First-principles data

[PET-MAD-S 1.6 (machine-learned potential)] W3MoSi8 [P2/m] (remark: without LO-TO splitting): top optical phonon = 442 cm-1
[GGA-PBE] BaPd2SbBi [Pmm2, orthorhombic], (001) biaxial strain, ε = -2.4%: longest distance from Pd to its first shell of neighbours = 2.817 Å, strain normal to the (001) plane = 2.816 %
[PBE+D3(BJ)] SnSTe [P-6m2]: density = 6.136 g/cm³, mean distance to the nearest neighbour = 2.852 Å, lattice constant a = 3.614 Å, lattice constant c = 13.32 Å, mean distance from the Sn site to its 6 nearest neighbours = 2.852 Å
[DFT-LDA] Rb2BrI [P4/mmm]: energy of formation = -2.14 eV/atom